Calculated properties

Compound; Symmetry; Case; lab value; Theory; Remark; Result
LaTaN2O; Fmmm; -; -; HSE; doubtful; direction-averaged hole mass m_h (harmonic mean) 2.508 m₀
Hf2CuCo3; P63/mmc; -; -; PET-OMat-S (machine-learned potential); -; bulk elastic modulus 160 GPa
Rb2LiScH6; Fm-3m; -; -; GGA-PBEsol; -; bulk elastic modulus 24 GPa
BaSrScRuO6; F-43m; -; -; AM05; not the ground state; net spin moment 0.24 μB per atom
FeNi2Ga; P4/mmm; at 2.5 GPa; FeNi2Ga (orthorhombic martensite) at ambient pressure: saturation moment per atom = 0.792 μB (5 K); mTASK; -; net spin moment 0.96 μB per atom
Al4CN2O; I-42m; -; -; PBEsol+D3(BJ); -; heat of formation -1.40 eV/atom
RhPd3Cu4; I4/mmm; -; -; LDA; -; computed E_gap 0.00 eV
Pd3Si4; R-3m; -2.4% biaxial strain in the (0001) plane; -; r²SCAN; -; lattice strain Δd/d_0 of the (0001) planes 2.770 %
Al2GaP2As; I4mm; +0.5% biaxial strain in the (110) plane; -; PET-OMAD-S (machine-learned potential); -; "energy difference ΔE with respect to the unstrained lattice 0.558 meV per atom; average in-plane stress (σ_xx + σ_yy)/2 (tensile > 0) 1.038 GPa"
TiNi4S4; I-42m; -; -; GGA-PBEsol; -; "single-crystal elastic constant C33 168.8 GPa; single-crystal elastic constant C44 41.64 GPa; Poisson's ratio (Voigt–Reuss–Hill average) 0.359; polycrystalline longitudinal sound velocity 5.932 km/s; polycrystalline transverse sound velocity 2.784 km/s; elastic-constant Debye temperature T_D 377.3 K"
Ag3TlTiS4; P-43m; -; -; BLYP; -; minimum optical phonon frequency ω_min at the Γ point (imaginary modes negative) 35.13 cm-1
In5AlP3Sb3; P3m1; -; -; GGA-PBEsol; -; bulk elastic modulus 54 GPa